We ran HSE06-D3(BJ)//r2SCAN+rVV10 on tricarbonyl(trimethylenemethane)ruthenium adsorbed on a full inhibitor layer of ethanol (bound by EtOH + OH* → C2H5O* + H2O; 4.1 per nm²), less one molecule per cell, on a-TiO2 (4.1 OH/nm²) (1.46 nm² supercell) (remark: not checked against measurements; one patch of a glass that a learned potential made) and found that its energy change on adsorption of the intact molecule (negative if bound) is -0.75 eV. When HfCl4 adsorbed on a full inhibitor layer of butyltrihydroxysilane (bound by Si(nBu)(OH)3 + H* → SiC4H11O2* + H2O; 2.8 per nm²), less one molecule per cell, on a-SiO2 (4.1 OH/nm²) (1.45 nm² supercell) is calculated with optB88-vdW//r2SCAN+rVV10 (remark: not checked against measurements; one patch of a glass that a learned potential made; the slab has a lower form), the energy change on adsorption of the intact molecule (negative if bound) is -1.70 eV. When (cyclopentadienyl)tris(dimethylamido)hafnium adsorbed on a full inhibitor layer of 1,3-dimethylimidazol-2-ylidene (bound by IMe → C5H7N2* + ½ H2; 3.4 per nm²) on bare (111) face of copper (1.48 nm² supercell) is calculated with rev-vdW-DF2//r2SCAN+rVV10 (remark: not checked against measurements), the energy change on adsorption of the intact molecule (negative if bound) is -0.70 eV. When bis(ethylcyclopentadienyl)ruthenium adsorbed on a full inhibitor layer of 1-hexyne (bound by BuCCH → C6H9* + ½ H2; 5.6 per nm²), less one molecule per cell, on clean TiN(100) (1.78 nm² supercell) is calculated with r2SCAN+rVV10 (remark: not checked against measurements; its electronic state is in doubt), the energy change on adsorption of the intact molecule (negative if bound) is -0.70 eV. When Hf(NO3)4 adsorbed on a full inhibitor layer of butanethiol (bound by BuSH → C4H9* + S* + ½ H2; 2.7 per nm²) on bare (110) face of tungsten (1.48 nm² supercell) is calculated with rev-vdW-DF2//r2SCAN+rVV10 (remark: not checked against measurements; its electronic state is in doubt; the adsorbed precursor is ionized, so this holds only at about one per cell), the energy change on adsorption of the intact molecule (negative if bound) is -0.90 eV. When (cyclopentadienyl)tris(dimethylamido)hafnium adsorbed on a full inhibitor layer of butylamine (bound by BuNH2 → C4H11N*; 1.7 per nm²), less one molecule per cell, on amorphous Si3N4 with 4.3×10¹⁴ cm⁻² NH2 and 4.3×10¹⁴ cm⁻² NH (1.16 nm² supercell) is calculated with ωB97M-V//r2SCAN+rVV10 (remark: not checked against measurements; one patch of a glass that a learned potential made; the slab has a lower form), the energy change on adsorption of the intact molecule (negative if bound) is -1.31 eV. We ran rev-vdW-DF2//r2SCAN+rVV10 on (1,3-cyclohexadiene)(p-cymene)ruthenium adsorbed on a full inhibitor layer of acetic acid (bound by AcOH → C2H3O2* + ½ H2; 7.6 per nm²), less one molecule per cell, on bare (0001) face of ruthenium (1.57 nm² supercell) (remark: not checked against measurements) and found that its energy change on adsorption of the intact molecule (negative if bound) is -0.48 eV. We ran ωB97M-V//r2SCAN+rVV10 on diethylzinc adsorbed on a-Al2O3 (7.2 OH/nm²) (1.11 nm² supercell) (remark: not checked against measurements; one patch of a glass that a learned potential made; the slab has a lower form) and found that its energy change on adsorption of the intact molecule (negative if bound) is -1.15 eV. We ran HSE06-D3(BJ)//r2SCAN+rVV10 on tetrakis(tert-butoxo)hafnium adsorbed on a full inhibitor layer of acetic acid (bound by AcOH + OH* → C2H3O2* + H2O; 6.7 per nm²), less one molecule per cell, on amorphous HfO2 with 6.7 OH per nm² (1.19 nm² cell) (remark: not checked against measurements; crowded by its periodic images; includes a rearrangement of the surface; one patch of a glass that a learned potential made) and found that its energy change on adsorption of the intact molecule (negative if bound) is -1.15 eV. When (2,4-dimethylpentadienyl)(ethylcyclopentadienyl)ruthenium adsorbed on bare Mo(110) (1.12 nm² cell) is calculated with optB88-vdW//r2SCAN+rVV10 (remark: not checked against measurements; crowded by its periodic images; the adsorbed molecule has a nearly broken bond), the energy change on adsorption of the intact molecule (negative if bound) is -3.43 eV. We ran optB88-vdW//r2SCAN+rVV10 on PH3 adsorbed on bare Si0.5Ge0.5(100), with buckled dimers (p(2×2)) (1.22 nm² cell) (remark: not checked against measurements; one random arrangement of the alloy) and found that its energy change on adsorption of the intact molecule (negative if bound) is -1.07 eV. We ran HSE06-D3(BJ)//r2SCAN+rVV10 on H2O adsorbed on a full inhibitor layer of butylphosphonic acid (bound by BuPO3H2 + OH* → PC4H10O3* + H2O; 5.6 per nm²) on Cu2O(100) with a bridging OH density of 5.6 nm⁻², as a model of the native oxide on Cu (1.43 nm² supercell) (remark: r2SCAN+rVV10 missed its lab check on layers' densities and losses) and found that its energy change on adsorption of the intact molecule (negative if bound) is -0.13 eV.